Experiment gives unstrained AlN (wurtzite, P63mc) a band gap of 6.0 eV (300 K). Within hybrid DFT (HSE06), AlN (aluminum nitride) (+3% uniaxial strain along [11-20], other dimensions held) is found to have a calculated smallest valence-to-conduction band gap at the same k-point of 5.175 eV.

Measurements on GaAs (F-43m) find a band gap of 1.4 eV (300 K). Within r2SCAN+D4, GaAs (gallium arsenide) is found to have a calculated smallest valence-to-conduction band gap at the same k-point of 1.037 eV.